DFT results

We ran HSE on Bi6Ti3MoO18 in P1 and found that its calculated band-gap energy is 3.21 eV. We ran r2SCAN shifted to the HSE06 gap on Li1 Na1 O4 Tc1 in Cmcm and found that its RI at 589 nm (along a) is 1.87, its index of refraction for b-polarized light (589 nm) is 2.00 and its real part of the refractive index for E ∥ c at 589 nm is 2.00. When PaTi6Sn4 in R-3m is calculated with r²SCAN, the formation enthalpy is -0.40 eV atom⁻¹. When Sc5 Sn1 Zn2 in I4/mcm is calculated with r²SCAN, the elastic stiffness C11 is 141 GPa, the elastic stiffness C12 is 37.8 GPa, the elastic stiffness C13 is 52.9 GPa, the elastic stiffness C33 is 107 GPa, the elastic stiffness C44 is 57.1 GPa and the elastic stiffness C66 is 46.2 GPa. When Co1 Er1 Ga1 in Pnma is calculated with r²SCAN (remark: 4f moments left out), the logarithmic derivative of the magnetic moment with respect to volume is 1.72 and the modulus of hydrostatic compression is 84.8 GPa. When the Mössbauer hyperfine parameters of 119Sn in Rh2 Sb1 Sn1 Sr1 in P4/nmm is calculated with r²SCAN, the Sn isomer shift relative to CaSnO3 or SnO2 is 1.70 mm/s, the quadrupole splitting ΔE_Q of Sn is 0.91 mm/s, the tin electric field gradient (V_zz) is -11.0 ×10²¹ V/m² and the Sn quadrupolar asymmetry parameter η_Q is 0.00. When Na3TeCl7 in Cm is calculated with r2SCAN+rVV10, the formation enthalpy is -1.47 eV atom⁻¹. We ran r2SCAN+rVV10 on KMgPaTe3 in P21/m and found that its formation enthalpy is -1.06 eV atom⁻¹.